{"formula": "PtAuBiSn", "sg": "P3m1", "xc": "r²SCAN", "remark": "doubtful: the cell and its end members may not have kept one structure", "excess enthalpy over a mechanical mixture of P6̄m2 Pt₂BiSn and P6̄m2 Au₂BiSn [meV atom⁻¹]": -1.108}